Computed values

MnIn12 (Im-3); LDA (VWN); density of states N(E) averaged over approximately E<sub>F</sub> ± 0.4 eV 0.535 states/eV per atom; spin polarisation near the Fermi level -19.81 %; highest spin moment of any atom 3.685 Bohr magnetons